Calculated properties

Rb2PdI4 (space group P4/mmm, #123)
functional: derived from HSE06, and from the study of doping limits (r2SCAN+rVV10, against HSE06's band edges)
doping-limit window width: 1.03 eV

chalcopyrite MgSnAs2
functional: derived from HSE06, and from the study of doping limits (r2SCAN+rVV10, against HSE06's band edges)
doping-limit window width: 1.17 eV

MgCd3Te4 (space group P-43m, #215)
functional: derived from HSE06, and from the study of doping limits (r2SCAN+rVV10, against HSE06's band edges)
doping-limit window width: 1.19 eV

Cs2PtI4 (space group P4/mmm, #123)
functional: derived from HSE06, and from the study of doping limits (r2SCAN+rVV10, against HSE06's band edges)
doping-limit window width: 0.97 eV

Zn2GaSe3Br (space group P1, #1)
functional: derived from HSE06, and from the study of doping limits (r2SCAN+rVV10, against HSE06's band edges)
doping-limit window width: 0.95 eV